{"compound": "low-density a-InGaZnO4 (ρ = 5.24 g/cm³)", "system": "H atom (neighbours Zn at 1.64 Å (which has 3 O), Zn at 1.78 Å (4 O); nearest O at 2.50 and 2.72 Å) at an O vacancy holding one H (charge 0; as H on metal; the missing O was bonded to 1 Ga and 2 Zn; nearest metals Ga at 1.8 Å, Zn at 1.9 Å, Zn at 2.1 Å, Zn at 2.8 Å and Zn at 3.8 Å)", "method": "HSE06 on r²SCAN geometries", "remark": "a learned potential made the glass; it may ionize in a larger cell; this form is never the stable one in HSE06", "net s spin on the atom (in its PAW sphere) [electrons]": 0.023}
{"compound": "amorphous HfO2", "system": "reaction Hf-O + H2O → Hf-OH + H-O of one molecule with one Hf-O bond, at one 2.2 Å bond picked as typical, with the attacked Hf bonded to 6 O, and the leaving O to 4 Hf at angles of 99°, 102° and 105° to the bond", "method": "r²SCAN on r²SCAN+rVV10 geometries", "remark": "barely checked against measurements; a learned potential made the glass; other bonds change too; probably about 0.2 eV too low, to judge by coupled cluster on molecules; the search is unsure in glasses with a metal; the attacked bond doesn't fully break; a higher saddle may lie on the way", "transition-state energy (relative to the free gas and the empty glass) [eV]": 1.99}